With r²SCAN, we obtain for antimony substituted for silicon at the coincidence interface joining the silicon-terminated (111) faces of CoSi2 and 3C-SiC (on the most open Si position, 1 solute per 1.10 nm², 9:13 surface-cell ratio, 13.9° in-plane rotation, SiC under 1.5% and 1.5% strain) (remark: not checked against measurements; an idealized interface, with no sites tried inside the SiC) a segregation energy from a substitutional site in bulk CoSi2 (negative if bound) of -0.43 eV. Calculations on the gas-phase dissociative electron attachment e⁻ + TaCl2(OMe) → TaCl(OMe)⁻ + Cl with r²SCAN-D4//ωB97X-D3(BJ) (remark: not checked against measurements; a ground state's spin is unsure) yield a thermochemical threshold energy at 0 K of 4.19 eV. Calculations on an O atom (of a hydroxyl; neighbours Ga at 2.04 Å (which has 5 O), Ga at 2.07 Å (5 O), Zn at 2.13 Å (5 O); H at 0.974 Å; 0.97 Å from the defect) at interstitial H (charge +1; as a hydroxyl; nearest metals Ga at 2.3 Å, Zn at 2.4 Å, Ga at 2.5 Å, Ga at 2.9 Å and In at 3.3 Å) in amorphous oxide with a metal composition of In:Ga:Zn = 2:1:2 with r²SCAN ΔSCF (remark: a learned potential made the glass; includes a lasting rearrangement of the glass; without the cell's charged background, about 0.2 eV higher per unit of positive charge) yield a core-level O 1s binding-energy shift (relative to its element's mean in the defect-free film) of 1.95 eV. With r²SCAN, we obtain for the orthorhombic antipolar polymorph of HfO2 with Pbca symmetry (in-plane lattice fixed to the polar phase's (101) plane at +2% biaxial strain, most stable orientation of this phase) (remark: not checked against measurements) an energy relative to the polar Pca21 film of -7.1 meV per formula unit. Calculations on the gas-phase ligand exchange TiI4 + Al(C2H5)3 → Ti(C2H5)I3 + Al(C2H5)2I with PBE0-D3(BJ)//ωB97X-D3(BJ) (remark: not checked against measurements) yield a transition-state enthalpy at 298 K (relative to the separated reactants, singlet path, step 2 of 2) of -13.0 kJ/mol. Calculations on an N atom (in C3H10AlN; bonded to 3 C and Al) of reacted AlH3(NMe3) (split into C3H11AlN (on Co and Si) and H (on Co)) on bare CoSi2(111), ending in a Si-Co-Si trilayer (coverage 0.91 per nm²) with RPBE ΔSCF on r²SCAN+rVV10 geometries (remark: its lab check passed, but had no case like this; other products may be lower; the hole is probably overscreened in this small cell) yield a core-level N 1s binding energy (from the Fermi level, calibrated to one measured line) of 401.40 eV. With RPBE ΔSCF on r²SCAN+rVV10 geometries, we obtain for a surface Ru atom (bonded to 9 Ru, and to Si of the adsorbate; 0.1 Å above the adsorbate-free surface's top heavy atom; one of 2 alike) beside the adsorbed product of the step SiMe3* → SiMe2* + Me* (earlier: SiMe3(NMe2) dissociates at its bond to NMe2) on bare Ru(0001) (coverage 0.99 per nm²) (remark: its lab check passed, but had no case like this; the product may have lower forms) a core-level Ru 3d5/2 binding energy (from the Fermi level, calibrated to one measured line) of 279.56 eV and a core-level Ru 3d5/2 binding-energy shift (relative to the substrate's own line) of -0.43 eV. With r²SCAN, we obtain for F at the coincidence interface of Mo(110) with β-Si3N4(0001) (one solute atom per 1.05 nm², matched at 15:2 surface cells, rotated by 19.5°, Si3N4 strained by 3.6% and 1.5%) (remark: this method missed its lab check; an idealized interface, with no sites tried inside the Si3N4; a lower, rearranged form isn't counted; the fracture surfaces are metastable; includes a transfer of charge that parted faces wouldn't have) a Rice-Wang change in the work of separation per solute atom (negative if embrittling) (solute on the Si3N4 fracture surface) of -2.04 eV and a change in the work of separation per area (solute on the Si3N4 fracture surface) of -0.31 J/m².